NbSnS3Se (space group P3m1), Pb substituting for Sn (next to 6 S), 1 in 6 by r2SCAN+D3(BJ) => average DOS within approximately ±0.4 eV of the Fermi level 0.362 states/eV per atom
trigonal CV₂ (space group P3̄m1), Bi_V defect, sublattice concentration 1/18 by r2SCAN+rVV10 => average DOS within approximately ±0.4 eV of the Fermi level 0.506 states/eV per atom
Ti4Nb3Pd (space group Pmmm), neutral Pd vacancy, 32-atom cell by DFT (r2SCAN) => average DOS within approximately ±0.4 eV of the Fermi level 1.428 states/eV per atom
rhombohedral Sn₄AuNi₂ (space group R3̄m), Mo_Au defect, sublattice concentration 1/4 by r2SCAN+SOC => average DOS within approximately ±0.4 eV of the Fermi level 0.401 states/eV per atom
orthorhombic In₄CuAg (space group Fmmm) by hybrid DFT (HSE06) => average DOS within approximately ±0.4 eV of the Fermi level 0.312 states/eV per atom
trigonal Al₆CuAgNi₂ (space group P3m1) by hybrid DFT (HSE06) => average DOS within approximately ±0.4 eV of the Fermi level 0.163 states/eV per atom
orthorhombic Ga₃Pt₄Sr₂Si (space group C222) by DFT (r2SCAN) => average DOS within approximately ±0.4 eV of the Fermi level 0.415 states/eV per atom
A15 PdV₃, Nb_Pd defect, sublattice concentration 1/8 by DFT (PBEsol) => average DOS within approximately ±0.4 eV of the Fermi level 1.239 states/eV per atom
tetragonal Fe₂MnScC (space group P4/mmm), Si_C defect, sublattice concentration 1/8 by HSEsol => average DOS within approximately ±0.4 eV of the Fermi level 0.340 states/eV per atom, spin polarization ratio near the Fermi energy -16.73 %, net μ_spin per cell 34.01 μB, max. atomic spin moment ms 3.202 μB
rhombohedral BiSn₃Au₃ (space group R3̄) by DFT (PBEsol) => average DOS within approximately ±0.4 eV of the Fermi level 0.400 states/eV per atom
Hf4CuP (space group P4/mcc) by DFT (PBEsol) => average DOS within approximately ±0.4 eV of the Fermi level 0.811 states/eV per atom
monoclinic Zn₃Pd (space group C2/m), Vac_Zn⁰ defect (site 3 of 3), supercell of 32 atoms by hybrid DFT (HSE06) => average DOS within approximately ±0.4 eV of the Fermi level 0.261 states/eV per atom
orthorhombic V₃C (space group Pmmn) by DFT (r2SCAN) => average DOS within approximately ±0.4 eV of the Fermi level 0.585 states/eV per atom
cubic Y₃MgN (space group Pm3̄m), Oᵢ⁰ defect, supercell of 40 atoms by DFT (PBEsol) => average DOS within approximately ±0.4 eV of the Fermi level 0.839 states/eV per atom
orthorhombic CuPdRbF₅ (space group Imma) by vdW-DF2 => average DOS within approximately ±0.4 eV of the Fermi level 0.368 states/eV per atom, spin polarization ratio near the Fermi energy -58.56 %, max. atomic spin moment ms 0.614 μB
Pt4CuSe8 (space group R-3m) by vdW-DF3-opt1 => average DOS within approximately ±0.4 eV of the Fermi level 0.271 states/eV per atom